DFT results

the conversion of aqueous [Pd(C2H3O2)(H2O)3]⁺ and C2H3O2⁻ into dissolved [Pd(C2H3O2)2(H2O)2] plus H2O (ligand, in any protonation state: acetate) was studied in ωB97M-V/SMD//B3LYP-D4 with 12 explicit outer waters (remark: this method missed its lab check; the method's mean absolute error on like measurements is 2.5 log units), where its common logarithm of the equilibrium binding constant at 25 °C equals 0.8 and its ΔG°_rxn(25 °C) equals -4.5 kJ mol⁻¹.

Within rev-vdW-DF2, an ordered monolayer of the carboxylic acid C9H18O2 (R-COOH → RCOO* + H*, R = octyl, H* on a surface anion) on bare (100) surface of MgO (4.55 molecules per nm², 2 per cell) (remark: not checked against measurements) is found to have an average reaction energy per adsorbate (uncoated surface and gas as reference, negative = favourable) of -2.05 eV and a SAM formation energy per area vs the unfunctionalized surface and gas-phase precursor (favorable when negative) of -9.3 eV/nm².

Within r²SCAN+rVV10, the band of the antisymmetric N-C stretch of CH3 bonded to N (mixed with the rock of CH3 bonded to N; the higher in wavenumber of 2 such; 3 modes per cell) at the reacting site after the step Hf(NMe2)4 → Hf(NMe2)3* + NMe2* on bare Ir(111) surface (1.0 nm² cell) (remark: such values missed their lab check in r2SCAN+rVV10; the product may have lower forms) is found to have a position of the band's lowest-lying mode in the harmonic approximation of 1133 cm-1 and a highest harmonic frequency in the band of 1168 cm-1.

Within RPBE on rescaled r²SCAN geometries, the Al-Ti pair (Al on Ru's site and Ti on Ru's site) in Ru (P63/mmc) (96-site supercell, 4.23 Å apart, on lattice sites 4.27 Å apart, sharing 3 host neighbours) (remark: the same calculation in r2SCAN missed its lab check on indium's pairs in Cu and Ag) is found to have a binding energy Eb (positive values indicate an attractive interaction) of -0.309 eV.

Co diffusion along the Σ13 (320)[001] symmetric tilt grain boundary in fcc Cu was studied in DFT (PBEsol) (remark: the same calculation in r2SCAN missed its lab check; may depend on the cell's width), where its migration energy of the substitutional cobalt–copper vacancy complex along [2-30] equals 0.77 eV and its Em(Co_i) along [2-30], interstitial or interstitialcy equals 1.41 eV.

Within optB86b-vdW on r²SCAN geometries, Ni on Ti's site in RuTi (Pm-3m) (rich limits set by the pure elements or spontaneous vacancies, ignoring other compounds) (remark: not checked against measurements) is found to have a Ni impurity formation energy in the Ru-rich limit, referenced to bulk Ni of 0.56 eV and a Ni impurity formation energy in the Ti-rich limit, referenced to bulk Ni of 2.09 eV.

Zn0.67Mg0.33O with 2.08% of anion sites occupied by S, in the layered hexagonal form held flat (stress-free, one quasi-random Zn32Mg16O47S cell) was studied in r²SCAN+rVV10, where its S effective coordination number equals 4.9 and its mean bond length at S sites equals 2.271 Å.

Sr on the Hf site in o-hafnium oxide (Pca21) (net spin 1 μB at charge -1 and 0 μB at charge -2) was studied in hybrid DFT (HSE06) (remark: one charge is never the lowest (negative U); such energies were too low in their lab check), where its vertical emission energy for radiative capture of an electron by the defect in charge state -1 equals 3.36 eV and its vertical photoionization energy for hole emission from charge state -1 equals 2.73 eV.

An O atom (bonded to 1 In and 3 Zn; 2.81 Å from the defect) at an O vacancy with one H 2.1 Å away (charge -1; as H on metal; the missing O was bonded to 2 Ga and 1 Zn; the metals nearest to the vacant site are Ga at 1.4 Å, Ga at 1.4 Å, Zn at 1.9 Å, Ga at 3.8 Å and In at 3.8 Å) in a-InGaZnO4 (low density, 5.24 g/cc) was studied in HSE06 on r²SCAN geometries (remark: such values missed their lab check; a learned potential made the glass; metals trap two of the electrons, and in HSE06 such forms are almost never as stable as charge +1), where its ¹⁷O NMR quadrupolar coupling parameter C_Q equals 1.15 MHz.

The complex formed by vanadium on the Si site and a Si monovacancy in 4H-silicon carbide (on the hexagonal site of Si and the quasi-cubic site of Si, net spin 1 μB at charge -2 and 0 μB at charge -3) was studied in r²SCAN + one-dimensional multiphonon theory with HSE06 coupling (remark: the spin is unsure; may be a broken-symmetry spin state; such values missed their lab check badly, and real capture can be far faster), where its electron-capture cross section of the -2 charge state at 300 K, direct multiphonon process equals 4.7e-20 cm².

Rh(CH2CHCH2)(CO)2* on H-precovered Rh(211), 11.2 H nm⁻² (1.07 nm² cell) was studied in r²SCAN+rVV10//rev-vdW-DF2 (remark: the same calculation in rev-vdW-DF2 missed its lab check on clean surfaces; the slab's lower magnetic state isn't used), where its chemisorption or physisorption energy (negative if bound) equals -3.95 eV.

RuCp2 adsorbed on Ge(111), with one Cl on each top Ge atom (coverage 0.80 per nm², intact) was studied in RPBE-D3//r²SCAN+rVV10 (remark: not checked against measurements; the gap nearly closes, so it's sensitive to the cell and method), where its E_slab+ads − E_slab − E_ads,free equals -0.47 eV.

Within r²SCAN ΔSCF on r²SCAN+rVV10 geometries, a C atom (in C4F5; bonded to F and C, and to O of the surface) of reacted hexafluorobutadiene (split into F (on Ga) and C4F5 (on Ga and O)) on clean β-Ga2O3(010) slab (coverage 0.73 per nm²) (remark: its lab check passed, but had no case like this; the surface is metastable, as it has a lower form; other products may be lower; less sure, as electrons probably drifted into a level that the hole pulls down) is found to have an EB(C 1s) (adsorbate-free surface E_vac = 0, calibrated to one experimental line) of 295.31 eV.

Within r²SCAN+rVV10, the band of the rock of CH3 bonded to Ge (2 modes per cell) at the reacting site before the step CH3* + H* → CH4(g) (at two bonded surface atoms (Ge-CH3 and Ge-H)) on H/Si(110) (H-capped everywhere but the reacting site) (1.3 nm² cell) is found to have an intensity-weighted band center in the harmonic approximation of 788 cm-1 and a harmonic frequency with H replaced by D of 597 cm-1.

Within DFT (r2SCAN), Re on Zn's site in MgZn3Se4 (P-43m) (an ordered alloy) (remark: the spin is unsure) is found to have an unpaired electron count at charge +3 of 2, an unpaired electron count at charge +2 of 1, an unpaired electron count at charge 0 of 1, an unpaired electron count at charge -1 of 4, a Re site-projected magnetic moment inside the PAW augmentation sphere, defect charge +3 of 1.41 μ_B and a Re site-projected magnetic moment inside the PAW augmentation sphere, defect charge +2 of 0.76 μ_B.

ZrO2 (polar orthorhombic, No. 29) doped with Sc on 6.25% of cation sites and H on 3.12% of anion sites (stress-free, one quasi-random Zr30Sc2O62H2 cell) was studied in r²SCAN+rVV10, where its H effective coordination number equals 3.0 and its mean bond length at H sites equals 2.195 Å.